GaAs, ($\mathrm{Si_{Ga}}$–$\mathrm{V_{As}}$) defect complex, minimum-energy configuration at every charge state
functional: HSE06
remark: the pair may not be bound
change in formation energy at a hydrostatic volume change of -1.5% (charge +2, Fermi level at the valence band top): 24 meV
change in formation energy at a hydrostatic volume change of +1.5% (charge +2, Fermi level at the valence band top): -38 meV
change in formation energy at -2% biaxial strain in the (001) plane in the most favourable orientation (charge +2, Fermi level at the valence band top): 154 meV
change in formation energy at +2% biaxial strain in the (001) plane in the most favourable orientation (charge +2, Fermi level at the valence band top): 184 meV
change in formation energy at -1% strain under uniaxial stress along [110] in the most favourable orientation (charge +2, Fermi level at the valence band top): 121 meV
change in formation energy at +1% strain under uniaxial stress along [110] in the most favourable orientation (charge +2, Fermi level at the valence band top): 46 meV

second transition state in the aqueous oxidation of the Si-Si bond of SiH(OH)-Si on an edge of a ten-atom cage cut from silicon and capped with H, as on a (100) face (a cluster model of silicon) by H2O2 with HCl, 3 further explicit waters, etchant at 1 mol/L, its parts already together, multistep oxidation; at this point: Si-O forms, Si-Si breaks, O-O breaks and 2 H transfers
functional: B3LYP-D4/C-PCM
Si-Si distance (bond to the leaving group): 2.414 Å
magnitude of the imaginary frequency: 74 cm-1

Ir(CF$_3$C(O)CC(CF$_3$)O)* → Ir* + CF$_3$C(O)CC(CF$_3$)O* on Ir(100)
functional: rev-vdW-DF2
remark: this method puts whole depositions too far uphill
reaction energy (each species adsorbed separately): 0.00 eV

hydroxylated cubic bixbyite Y$_2$O$_3$(111) (3.1 bridging OH/nm²), surface Y atom (bonded to 6 O, and to O of the adsorbate; 1.5 Å below the adsorbate-free surface's top heavy atom) beside reacted acetic acid (split into C2H3O2 (on Y) and H (on O)), 0.52 nm⁻² coverage
functional: HSE06 ΔSCF on r2SCAN+rVV10 geometries
remark: its lab check passed, but had no case like this; other products may be lower; less sure for a transition metal in a compound
core-level Y 3d5/2 binding-energy shift (relative to the substrate's own line): 0.51 eV